Within r2SCAN with semicore states, a Ga atom (bonded to 4 O at 1.80 to 1.90 Å) (the lower in coupling of 2 such) in amorphous InGaZnO4 quenched at 3 K/ps (quenched, defect-free, sample ID 1) (remark: such values missed their lab check; a learned potential made the glass) is found to have a C_Q(⁷¹Ga) of 14.8 MHz.